First-principles data

Q: What does PBE0-D3(BJ)//ωB97X-D3(BJ) give for the gas-phase dissociative ionization e⁻ + InMe3(py) → InMe3⁺ + pyridine + 2 e⁻ (py: pyridine) (remark: not checked against measurements)?
A: The 0 K thermochemical limit for the reaction is 8.60 eV.

Q: What does B2GP-PLYP-D3(BJ)//ωB97X-D3(BJ) give for the gas-phase dissociative electron attachment e⁻ + iPrNH2 → CH3CH(CH2)NH2 + H⁻ (parent molecule: isopropylamine) (remark: not checked against measurements)?
A: The 0 K thermochemical limit for the reaction is 3.73 eV.

Task: estimate the CCSD(T)//ωB97X-D3(BJ) result for the gas-phase dissociative electron attachment e⁻ + SiH3(NEtMe) → SiH2(NEtMe)⁻ + H (remark: not checked against measurements).
Answer: 0 K thermochemical limit for the reaction 2.65 eV

Q: What does B2GP-PLYP-D3(BJ)//ωB97X-D3(BJ) give for the gas-phase reaction e + Mn(CO)4 → CO⁺ + Mn(CO)3 + 2e (remark: not checked against measurements; the double hybrid and the other functionals disagree; a ground state's spin is unsure; spin-contaminated)?
A: The 0 K thermochemical limit for the reaction is 16.20 eV.

Task: estimate the B2GP-PLYP-D3(BJ)//ωB97X-D3(BJ) result for the gas-phase dissociative electron attachment e⁻ + SeH(OiPr) → SeH⁻ + OiPr (remark: not checked against measurements).
Answer: 0 K thermochemical limit for the reaction 0.14 eV

Task: estimate the r2SCAN-D4//ωB97X-D3(BJ) result for the gas-phase dissociative electron attachment e⁻ + Ir(NMe2) → Ir⁻ + NMe2 (remark: not checked against measurements).
Answer: 0 K thermochemical limit for the reaction 1.34 eV

Q: What does r2SCAN-D4//ωB97X-D3(BJ) give for the gas-phase dissociative electron attachment e⁻ + WEtF5 → WEtF4 + F⁻ (remark: not checked against measurements)?
A: The 0 K thermochemical limit for the reaction is 1.32 eV.

Task: estimate the PBE0-D3(BJ)//ωB97X-D3(BJ) result for the gas-phase dissociative electron attachment e⁻ + Si(nPr)F3 → SiF3 + nPr⁻ (remark: not checked against measurements).
Answer: 0 K thermochemical limit for the reaction 4.22 eV

Task: estimate the CCSD(T)//ωB97X-D3(BJ) result for dissociative electron capture by gaseous W(CO)2(PH3) to form the W(CO)(PH3)⁻ anion and neutral CO (remark: not checked against measurements; some of this molecule's thresholds have a large triples correction).
Answer: 0 K thermochemical limit for the reaction 1.35 eV

Q: What does CCSD(T)//ωB97X-D3(BJ) give for the gas-phase dissociative ionization e⁻ + LuCl → Lu + Cl⁺ + 2 e⁻ (remark: not checked against measurements; includes a large, rough spin-orbit shift; an atom's spin-orbit lowering may be too small)?
A: The 0 K thermochemical limit for the reaction is 18.55 eV.

Q: What does B2GP-PLYP-D3(BJ)//ωB97X-D3(BJ) give for the gas-phase ion-pair formation e⁻ + WF5(NCO) → WF5⁺ + NCO⁻ + e⁻ (remark: not checked against measurements)?
A: The 0 K thermochemical limit for the reaction is 9.35 eV.

Q: What does PBE0-D3(BJ)//ωB97X-D3(BJ) give for the gas-phase dissociative electron attachment e⁻ + Al(allyl) → Al⁻ + allyl (remark: not checked against measurements)?
A: The 0 K thermochemical limit for the reaction is 2.12 eV.

Q: What does PBE0-D3(BJ)//ωB97X-D3(BJ) give for the gas-phase dissociative ionization e⁻ + RhFCl2 → RhCl2⁺ + F + 2 e⁻ (remark: not checked against measurements; a ground state's spin is unsure)?
A: The 0 K thermochemical limit for the reaction is 12.85 eV.

Q: What does CCSD(T)//ωB97X-D3(BJ) give for the fragmentation of gaseous As(OH) into As⁻ and OH upon electron attachment (remark: not checked against measurements)?
A: The 0 K thermochemical limit for the reaction is 2.41 eV.

Task: estimate the CCSD(T)//ωB97X-D3(BJ) result for the gas-phase dissociative ionization e⁻ + MoCpBr → MoBr + Cp⁺ + 2 e⁻ (remark: not checked against measurements; a large triples correction).
Answer: 0 K thermochemical limit for the reaction 12.39 eV

Task: estimate the PBE0-D3(BJ)//ωB97X-D3(BJ) result for the gas-phase dissociative ionization e⁻ + GeEtCl2 → GeCl2 + C2H5⁺ + 2 e⁻ (remark: not checked against measurements).
Answer: 0 K thermochemical limit for the reaction 9.36 eV